Calculated properties

r2SCAN predicts that PbSnSTe (space group #123) (at 3 GPa) has a relative volume change of -5.397 %.